Computed values

| Formula | Symmetry | Case | Functional | Remark | Surface formation energy [J m-2] |
|---|---|---|---|---|---|
| Ir1 Ni2 Sb6 | #162 | (10-11) surface, 11.3 Å thin film | r²SCAN+rVV10 | doubtful: it includes the strain energy of another functional's geometry | 1.13 |
| Ag1 Pd5 | #65 | (0 1 0) surface, 11.7 Å thin film | HSE06 hybrid DFT | doubtful: it includes the strain energy of another functional's geometry | 1.48 |
| In1 Pd3 Sn1 | #12 | (1 0 0) surface, 4.9 Å thin film | HSE06 hybrid DFT | doubtful: it includes the strain energy of another functional's geometry | 0.93 |
| Al5 Cu1 Ir1 Ni3 | #99 | (1 1 0) surface, 8.2 Å thin film | r²SCAN+rVV10 | - | 1.93 |
| Li2PbGeSe4 | I-42m | (100) surface, 10.3 Å film | DFT (PBEsol) | - | 0.34 |
| IrF4 | Fdd2 | (100) surface, 14.0 Å film | DFT-LDA | doubtful: it includes the strain energy of another functional's geometry | 1.24 |
| Sn4 Sr1 | #63 | (1 1 0) surface, 4.6 Å thin film | DFT (PBEsol) | - | 0.55 |
| Bi1 Sn2 Sr2 | #65 | (1 1 0) surface, 13.1 Å thin film | HISS | doubtful: it includes the strain energy of another functional's geometry | 0.54 |
| rocksalt SrS | - | (1 1 0) surface, 4.2 Å thin film | MACE-MPA-0 (machine-learned potential) | - | 0.67 |
| MgZnS2 | Pnma | (100) surface, 9.4 Å film | r²SCAN+D3(BJ) | - | 0.59 |
| Ag2 Ra1 Se4 Si1 | #23 | (0 0 1) surface, 8.4 Å thin film | PET-MAD-S 1.6 (machine-learned potential) | doubtful | 0.34 |
| Al1 Nb1 Ru2 | #123 | (1 1 0) surface, 4.4 Å thin film | r²SCAN+rVV10 | doubtful: it includes the strain energy of another functional's geometry | 2.68 |
| Mo3 Ta2 Ti1 | #123 | (1 1 0) surface, 9.0 Å thin film | EAM (force field) | - | 2.01 |
| VMo2 | C2/m | (001) surface, 17.4 Å film | HSE06 hybrid DFT | doubtful: it includes the strain energy of another functional's geometry | 3.17 |
| Br4 I2 Rb2 Ti1 | #12 | (0 1 0) surface, 15.0 Å thin film | MS0 | doubtful: it includes the strain energy of another functional's geometry | 0.08 |
| SrAu2SiSe4 | I222 | (100) surface, 9.8 Å film | HISS | doubtful: it includes the strain energy of another functional's geometry | 0.45 |
| As4 Ge1 Sn1 Zn2 | #82 | (1 0 0) surface, 14.4 Å thin film | DFT (PBEsol) | - | 0.83 |
| Al1 Cu1 S1 Te1 | #9 | (0 1 0) surface, 15.9 Å thin film | PBEsol+D3(BJ) | doubtful: it includes the strain energy of another functional's geometry | 0.81 |
| Rb2CaCl2I2 | I4/mmm | (100) surface, 8.0 Å film | r²SCAN+SOC | doubtful: it includes the strain energy of another functional's geometry | 0.22 |
| Cu1 Sr2 | #139 | (1 0 1) surface, 11.0 Å thin film | HSE06 hybrid DFT | doubtful: it includes the strain energy of another functional's geometry | 0.52 |
| Al2 Ga1 Ti3 | #12 | (1 0 0) surface, 8.4 Å thin film | r2SCAN meta-GGA | - | 2.27 |
| K1 Pr1 Te4 | #125 | (1 0 0) surface, 10.2 Å thin film | GAM | doubtful: it includes the strain energy of another functional's geometry | 0.21 |
| TiFe2Ga | Fm-3m | (110) surface, 8.1 Å film | r2SCAN meta-GGA | - | 1.86 |
| Mo1 N2 V1 | #187 | (11-20) surface, 5.6 Å thin film | r2SCAN meta-GGA | - | 2.80 |